Compound; Symmetry; System; Method; Remark; Result
Al4Te2SeS; Pm; Sn-for-Al substitution (site 1 of 4), +0.5% biaxial strain in the (100) plane (indexed on the ordered cell), 25% Sn doping; mBJ; -; "calculated widest gap near the Fermi level 0.619 eV; calculated gap between filled and empty levels 0.000 eV"
TiGe3As4O2; P1; -; PBE; -; calculated band gap 0.29 eV
WMo2S3Se3; Cm; 2D slab, layer count 2; HSEsol; doubtful; ionization energy 4.82 eV
WMoS3Te; P3m1; Cl-for-S substitution (site 1 of 3), 1 in every 12 substituted; r2SCAN+D3(BJ); -; "lattice constant a 3.262 Å; lattice constant c 12.81 Å; mean distance from the doped site to its 3 nearest neighbours 2.549 Å; change in volume per atom 0.761 %"
NiAl; -; (110)-oriented film, thickness ~12 Å, Sn replacing the outermost Al atoms; PBEsol; -; "mean distance to the nearest neighbour 2.464 Å; height between the outermost atoms 11.05 Å; distance from a replaced site to the nearest atom of the rest of the film 2.547 Å"
Ta4C3P; Pm-3m; -; LDA; doubtful: the cell and its end members may not have kept one structure; energy of mixing from TaC and TaP in the Fm-3m structure 295.4 meV/atom
Cd3SSe2; Imm2; (100) surface, 4.3 Å film; r²SCAN; -; surface energy 0.33 J/m2
CdZnNCl; R3m; (11-20) surface, 6.9 Å film; PBEsol; -; "mean distance to the nearest neighbour 2.065 Å; distance between the film's outermost nuclei 6.439 Å; shortest distance between two atoms 1.820 Å"